Relaxed structures from a DFT study of Na on Ca's site next to interstitial F in CaF2 (Fm-3m)

They can include metastable forms, forms that only their symmetry keeps from distorting, and reference structures, such as a clean host or a free molecule. Many lattices were held, and may come from another functional. Learned potentials proposed many of the starting structures, and made any amorphous part.

A supercell with the defect (39 Ca, 81 F and 1 Na atoms), relaxed in r2SCAN:
121
Lattice="-5.4386 8.1578 8.1578 -8.1578 8.1578 -5.4386 -8.1578 -5.4386 8.1578" pbc="T T T"
F -6.796 6.792 -4.077
Ca -8.161 5.447 -2.723
F -6.812 4.082 -1.362
F -4.105 4.07 -1.355
F -9.553 6.798 -1.358
F -6.812 6.799 -1.36
F -9.519 9.515 -1.332
Ca -2.731 2.711 0.016
Ca -10.883 5.438 -0.005
Ca -5.441 5.428 -0.013
Ca -8.161 8.159 0.003
Ca -10.843 10.894 0.025
F -12.233 4.089 1.343
F -9.523 4.089 1.35
F -6.808 6.781 1.344
F -4.101 1.342 1.388
F -6.833 1.367 1.356
F -1.369 1.352 1.411
F -6.801 4.071 1.358
F -4.09 4.072 1.368
F -12.174 6.805 1.387
F -9.504 6.798 1.361
F -9.486 9.516 1.384
F -12.172 9.553 1.428
F -12.226 12.231 1.366
Ca -2.724 0.006 2.732
Ca -10.901 2.746 2.723
Ca -5.43 2.717 2.717
Ca -13.634 5.434 2.693
Ca -8.162 5.425 2.717
Ca -13.585 10.891 2.746
Ca -10.834 8.158 2.763
F -9.524 1.404 4.047
F -4.181 -1.364 4.071
F -6.798 1.348 4.083
F -12.232 1.359 4.078
F -4.066 1.369 4.123
F -6.796 4.039 4.074
F -14.964 4.073 4.088
F -12.249 4.085 4.068
F -9.524 4.09 4.074
F -4.071 4.079 4.081
F -14.96 6.785 4.09
F -12.236 6.796 4.091
F -9.503 6.792 4.09
F -6.798 6.751 4.069
F -14.949 9.504 4.068
F -12.233 9.512 4.101
F -9.509 9.519 4.107
F -14.945 12.237 4.079
F -12.238 12.239 4.092
F -14.959 14.954 4.081
F -6.918 -0.805 4.201
Ca -10.857 -0.033 5.43
Ca -13.599 2.713 5.43
Ca -8.166 2.722 5.443
Ca -16.315 5.429 5.444
Ca -10.881 5.441 5.436
Ca -5.425 5.426 5.434
Ca -13.597 8.143 5.435
Ca -16.296 10.842 5.422
Ca -8.138 8.162 5.452
Ca -10.88 10.872 5.452
Ca -5.324 0.066 5.593
Na -8.4 -2.793 5.7
F -6.792 -4.125 6.803
F -6.733 -1.309 6.823
F -12.238 1.343 6.785
F -9.501 1.359 6.772
F -6.769 1.398 6.806
F -14.949 4.071 6.805
F -12.233 4.07 6.785
F -9.515 4.077 6.779
F -6.784 4.07 6.789
F -17.678 6.796 6.804
F -14.954 6.79 6.792
F -12.234 6.791 6.837
F -9.52 6.793 6.802
F -6.776 6.766 6.781
F -17.682 9.516 6.792
F -14.959 9.506 6.78
F -12.258 9.511 6.81
F -9.562 9.51 6.818
F -17.655 12.224 6.765
F -14.963 12.239 6.786
F -9.587 -1.332 6.868
F -6.901 9.434 6.91
Ca -8.153 -0.035 8.132
Ca -10.874 2.678 8.12
Ca -8.117 5.436 8.114
Ca -16.338 8.15 8.129
Ca -13.606 10.896 8.135
Ca -8.159 -5.434 8.152
Ca -13.59 5.425 8.157
Ca -10.887 8.161 8.165
Ca -19.017 10.85 8.215
F -9.456 4.024 9.444
F -9.519 -1.372 9.547
F -9.518 1.338 9.501
F -12.245 1.35 9.506
F -14.939 4.077 9.509
F -12.203 4.06 9.488
F -17.656 6.801 9.534
F -14.963 6.8 9.459
F -9.477 6.783 9.482
F -20.388 9.485 9.523
F -17.676 9.508 9.527
F -15.017 9.563 9.46
F -12.224 6.792 9.619
Ca -10.722 5.36 10.718
Ca -13.653 2.684 10.849
Ca -13.744 8.225 10.765
Ca -10.877 -0.003 10.866
Ca -16.274 5.43 10.921
Ca -19.027 8.146 10.894
F -12.156 3.896 12.149
F -12.235 1.372 12.232
F -14.948 4.024 12.234
F -17.687 6.783 12.248
F -14.981 6.855 12.174
F -12.329 5.716 12.326
